Computed values

Compound & Case & Theory & Remark & Gibbs energy rise at 25 °C (between the two points that set ωB97M-V's barrier) [kJ/mol] \\
\hline
cleavage of SiH$_2$(NH$_2$)-SiH$_3$ at its Si-Si bond by the HF$_2$⁻ anion in water, as a cluster model for silicon-rich nitride & 3 further explicit waters, etchant at 1 mol/L, associative path & B3LYP-D4/C-PCM & this method missed its lab check & 40.7 \\
the aqueous cleavage of the Si-N bond of SiF3-NHCH3 (a cluster model of SiCN) by HF with H3O⁺ & 3 further explicit waters, etchant at 1 mol/L, its parts already together, associative path & B3LYP-D4/C-PCM & this method missed its lab check; ωB97M-V's Si-N barriers are far below those from measured etch rates & 79.2 \\
aqueous cleavage of the Ge-Ge bond of GeH2-Ge on an edge of a ten-atom cage cut from germanium and capped with H, as on a (100) face (a cluster model of germanium) by water & 3 further explicit waters, in pure water, direct path with no adduct & B3LYP-D4/C-PCM & this method missed its lab check; rough, as its top isn't a saddle; ωB97M-V's barriers for Ge and SiGe are far above those from measured etch rates & 175.6 \\
the aqueous cleavage of the Ge-Si bond of GeH2F-SiH3 (a cluster model of SiGe) by HF2⁻ & 3 further explicit waters, etchant at 1 mol/L, associative path & B3LYP-D4/C-PCM & this method missed its lab check; rough, as its top isn't a saddle; ωB97M-V's barriers for Ge and SiGe are far above those from measured etch rates & 174.2 \\